First-principles data

* Sc3HfTi2P6 [C2/m]: DFT (PBEsol) lowest optical phonon at the zone centre (negative if imaginary) 115.5 cm⁻¹
* PdAuIn [Imma]: PET-OMat-S (machine-learned potential) lowest optical phonon at the zone centre (negative if imaginary) 27.38 cm⁻¹
* Cu2SnBr6 [#148]: PET-MAD-S 1.6+D3(BJ) (machine-learned potential) lowest optical phonon at the zone centre (negative if imaginary) 41.54 cm⁻¹
* ZnSbP [#24], lattice parameters set to ZnAsP values: DFT (PBEsol) lowest optical phonon at the zone centre (negative if imaginary) 56.44 cm⁻¹